ZrSnSe2Te2 in P3m1 was studied in LDA, where its DOS within ~0.2 eV of EF equals 0.306 states/eV per atom.
ZrS in P-62m was studied in r²SCAN, where its lowest optical phonon frequency at Γ (imaginary shown as negative) equals 98.28 1/cm.
Within GGA-PBEsol, Cd4Zn4S5Se3 in R3m is found to have a lowest optical phonon frequency at Γ (imaginary shown as negative) of 20.41 1/cm.
Within WC, Cs2NaAsCl6 in Fm-3m is found to have a heat of formation of -1.78 eV per atom.
Ca2IrB in R3m was studied in r²SCAN (remark: doubtful), where its average band velocity magnitude at EF equals 3.869 10⁵ m/s.
ZrWMo2Si8 in P4/mmm was studied in GGA-PBEsol (remark: without LO-TO splitting), where its maximum zone-center phonon frequency (no LO-TO splitting) equals 424 1/cm.
Mo6As5P in P-62m was studied in r²SCAN, where its lowest optical phonon frequency at Γ (imaginary shown as negative) equals 139.9 1/cm.
Ta2MoCu6Al3 in Cmmm was studied in rev-vdW-DF2 (remark: doubtful: it includes the strain energy of another functional's geometry), where its heat of formation equals -0.09 eV per atom.
Within rMS-RPBEl, Sc2InAlN4 in Cmmm is found to have an atomic volume of 11.2 A^3/atom.
Ga3B2P5 in Imm2 was studied in HSE, where its calculated energy gap equals 1.14 eV.
Within BEEF-vdW, V6Mo3AlZn2 in Immm is found to have an atomic volume of 14.3 A^3/atom.
Within r²SCAN, CrMn2Ga in Fm-3m ((001)-plane biaxial strain: +2.4%, cell clamped out of plane) (remark: doubtful: the run may have ended in a false, metastable or unconverged electronic or spin state) is found to have a mean nearest-neighbour (NN) spacing of 2.702 Å, a smallest first-neighbour distance of gallium of 2.702 Å and a d_max from Ga to its first coordination shell of 2.702 Å.